First-principles data

ZnFe(PO4)2 (space group P21/m)
functional: r2SCAN+U
elastic constant (C44): 42.1 GPa
elastic constant (C55): 38.8 GPa
elastic constant (C66): 16.5 GPa
elastic constant (C15): 4.0 GPa
elastic constant (C25): -0.1 GPa
elastic constant (C35): 7.6 GPa

Mg2Ta2O7 (space group P-1)
functional: DFT (r2SCAN)
mean Bader basin volume (Mg): 5.2 Å³
mean Bader basin volume (Ta): 9.2 Å³
mean Bader basin volume (O): 15.6 Å³